DFT results

CaCuTeF (P4/nmm, No. 129) / DFT-PBEsol / lowest zone-center optical phonon frequency (negative if imaginary): 43.43 cm^-1 / average electronic part of the relative permittivity: 7.351 / directionally averaged long-wavelength refractive index: 2.711
Ba2AlTaO6 (Fm-3m) / DFT-PBEsol / lowest zone-center optical phonon frequency (negative if imaginary): 135.2 cm^-1 / average electronic part of the relative permittivity: 4.715 / κl,avg (300 K): 9.028 W m-1 K-1 / isotropic average of the lattice thermal conductivity tensor at 300 K in the absence of isotopic disorder: 9.064 W m-1 K-1 / directionally averaged long-wavelength refractive index: 2.171 / birefringence (ne − no): 0.000
VNi (P2₁/m, No. 11), -1.6% [010] uniaxial strain / HSE12s / lowest zone-center optical phonon frequency (negative if imaginary): 119.2 cm^-1
NaAlSe2 (I-42d) / DFT-PBEsol / lowest zone-center optical phonon frequency (negative if imaginary): 55.75 cm^-1 / average electronic part of the relative permittivity: 4.868 / directionally averaged long-wavelength refractive index: 2.206 / birefringence (ne − no): -0.004
Cu₂GaScTe₄ (I4̄, No. 82) / MACE-MPA-0 (machine-learned potential) / lowest zone-center optical phonon frequency (negative if imaginary): 49.06 cm^-1
NaLiAg₂HfS₄ (P4̄2m, No. 111), (001) in-plane biaxial strain of +2%, no out-of-plane cell relaxation / DFT-PBEsol / lowest zone-center optical phonon frequency (negative if imaginary): 45.13 cm^-1 / average electronic part of the relative permittivity: 4.419 / directionally averaged long-wavelength refractive index: 2.102 / birefringence (ne − no): -0.228
Mo₂IrSi₃ (P4/mmm, No. 123) / PET-OMat-S (machine-learned potential) / lowest zone-center optical phonon frequency (negative if imaginary): 10.80 cm^-1
CsPb2F5 (I4/mmm), +0.8% uniaxial strain along [100] / DFT-r2SCAN / lowest zone-center optical phonon frequency (negative if imaginary): 51.24 cm^-1 / average electronic part of the relative permittivity: 3.114 / directionally averaged long-wavelength refractive index: 1.765
GaSn2 (C2/m) / DFT-PBEsol / lowest zone-center optical phonon frequency (negative if imaginary): 26.95 cm^-1
NbRu₅ (P6̄2m, No. 189) / DFT-PBEsol / lowest zone-center optical phonon frequency (negative if imaginary): 164.7 cm^-1
Nb₂Pd (I4/mcm, No. 140), biaxially strained by -0.8% in the (001) plane / DFT-PBEsol / lowest zone-center optical phonon frequency (negative if imaginary): 85.33 cm^-1
SnSiO₄ (Pmmm, No. 47) / DFT-HSE06 / lowest zone-center optical phonon frequency (negative if imaginary): -238.9 cm^-1
CaCoMnGe2 (I-4m2) / PET-OMat-S (machine-learned potential) / lowest zone-center optical phonon frequency (negative if imaginary): 107.5 cm^-1
MnZnSn (P4/nmm, No. 129) / DFT-r2SCAN (remark: not the ground state) / lowest zone-center optical phonon frequency (negative if imaginary): 80.03 cm^-1
Rb₃NaAuICl₂ (Pm, No. 6), under +2.25% shear between [100] and [010] / PET-OMAD-S (machine-learned potential) / lowest zone-center optical phonon frequency (negative if imaginary): 25.26 cm^-1
SnBi2Se2Te2 (R3m), +1.6% biaxial strain in the (0001) plane, other dimensions held / rVV10 / lowest zone-center optical phonon frequency (negative if imaginary): 26.75 cm^-1